First-principles data

crystal	system	functional	smallest bond length between C of the adsorbate and Mo of the surface [angstrom]	smallest bond length between O of the adsorbate and Mo of the surface [angstrom]	longest C-C bond length in the adsorbate [angstrom]	C–O bond distance in the adsorbate [angstrom]
acac adsorbed on Mo(111)	acac: acetylacetonate	rev-vdW-DF2	2.31	2.12	1.51	1.41